Computed values

Q: What does WC give for Pb2GeTe2Se (C2/c) (remark: doubtful: it includes the strain energy of another functional's geometry)?
A: The Pb2GeTe3–Pb2GeSe3 mixing energy (Immm endmembers as reference) is 6.740 meV per atom.

Q: What does HSE give for monoclinic Pb2GeTeSe2 (C2/m) (remark: doubtful: it includes the strain energy of another functional's geometry)?
A: The Pb2GeTe3–Pb2GeSe3 mixing energy (Immm endmembers as reference) is 6.615 meV per atom.

Task: estimate the WC result for monoclinic Pb4Ge2TeSe5 (C2/m) (remark: doubtful: it includes the strain energy of another functional's geometry).
Answer: Pb2GeTe3–Pb2GeSe3 mixing energy (Immm endmembers as reference) 3.316 meV per atom